DFT results

We ran rVV10 on Ga1 I4 Y1 in C2/m and found that its average volume per atom is 40 Å³/atom. We ran r2SCAN on Ge2 O5 Zn1 in C2/c and found that its average volume per atom is 11 Å³/atom. When Se10 Sn3 Zr2 in C2/m is calculated with HSE06+D3, the average volume per atom is 27 Å³/atom. We ran r2SCAN on Ag1 Cl5 F1 Fr1 Sn1 in P1 and found that its average volume per atom is 32 Å³/atom.